[DFT-r2SCAN] cubic HfW2O8 (hafnium tungstate) in P213: highest mode slope = 9.0 cm-1/GPa, highest mode Gruneisen parameter = 0.89, least Gruneisen parameter of modes from 50 cm-1 = -8.4, bulk modulus = 103 GPa [experiment: bulk modulus 69 GPa (α, 298 K)]
[DFT-r2SCAN] orthorhombic CaGe in Cmcm: highest mode slope = 6.3 cm-1/GPa, highest mode Gruneisen parameter = 1.47, least Gruneisen parameter of modes from 50 cm-1 = 0.9, bulk modulus = 51 GPa
[r2SCAN+rVV10] orthorhombic SrInAs in Pnma: highest mode slope = 7.9 cm-1/GPa, highest mode Gruneisen parameter = 1.63, least Gruneisen parameter of modes from 50 cm-1 = 0.3, bulk modulus = 43 GPa
[DFT-r2SCAN] orthorhombic Ti3B4 in Immm: highest mode slope = 4.8 cm-1/GPa, highest mode Gruneisen parameter = 1.34, least Gruneisen parameter of modes from 50 cm-1 = 1.0, bulk modulus = 231 GPa
[r2SCAN+rVV10] orthorhombic CsSmMnSe3 in Cmcm: highest mode slope = 4.0 cm-1/GPa, highest mode Gruneisen parameter = 0.40, least Gruneisen parameter of modes from 50 cm-1 = 0.39, bulk modulus = 25 GPa
[DFT-r2SCAN] trigonal Mg4Sb2O9 in P-3c1: highest mode slope = 4.9 cm-1/GPa, highest mode Gruneisen parameter = 1.03, least Gruneisen parameter of modes from 50 cm-1 = 0.46, bulk modulus = 156 GPa
[r2SCAN+rVV10] monoclinic ZrTe3 (zirconium tritelluride) in P21/m: highest mode slope = 1.9 cm-1/GPa, highest mode Gruneisen parameter = 0.28, least Gruneisen parameter of modes from 50 cm-1 = 0.28, bulk modulus = 32 GPa
[DFT-r2SCAN] monoclinic Mg2Si5N8 in Cc: highest mode slope = 7.0 cm-1/GPa, highest mode Gruneisen parameter = 1.08, least Gruneisen parameter of modes from 50 cm-1 = -4.2, bulk modulus = 165 GPa
[r2SCAN+rVV10] Cd2TeS in I-42d: highest mode slope = 8.9 cm-1/GPa, highest mode Gruneisen parameter = 1.68, least Gruneisen parameter of modes from 50 cm-1 = -1.2, bulk modulus = 52 GPa
[r2SCAN+rVV10] monoclinic GeAsSe in C2/m: highest mode slope = 3.4 cm-1/GPa, highest mode Gruneisen parameter = 0.26, least Gruneisen parameter of modes from 50 cm-1 = -0.5, bulk modulus = 24 GPa
[DFT-r2SCAN] delta-TaN in Fm-3m: highest mode slope = 3.7 cm-1/GPa, highest mode Gruneisen parameter = 3.30, least Gruneisen parameter of modes from 50 cm-1 = 3.3, bulk modulus = 352 GPa [experiment: TaN (phase not stated): bulk modulus 288 GPa]
[DFT-r2SCAN] tetragonal AgBSe2 in I-42d: highest mode slope = 8.6 cm-1/GPa, highest mode Gruneisen parameter = 1.16, least Gruneisen parameter of modes from 50 cm-1 = 0.67, bulk modulus = 78 GPa
[r2SCAN+rVV10] tetragonal Cu2InAlTe4 in I-42m: highest mode slope = 8.5 cm-1/GPa, highest mode Gruneisen parameter = 1.43, least Gruneisen parameter of modes from 50 cm-1 = -1.9, bulk modulus = 56 GPa
[DFT-r2SCAN] monoclinic Pb2(SeO4)F2 in C2/c: highest mode slope = 3.2 cm-1/GPa, highest mode Gruneisen parameter = 0.24, bulk modulus = 64 GPa
[r2SCAN+rVV10] orthorhombic molybdenum trioxide: highest mode slope = 1.6 cm-1/GPa, highest mode Gruneisen parameter = 0.06, least Gruneisen parameter of modes from 50 cm-1 = -0.61, bulk modulus = 41 GPa
[DFT-r2SCAN] rhombohedral Mg2Al17 in R-3m: highest mode slope = 9.1 cm-1/GPa, highest mode Gruneisen parameter = 1.48, least Gruneisen parameter of modes from 50 cm-1 = -2.7, bulk modulus = 71 GPa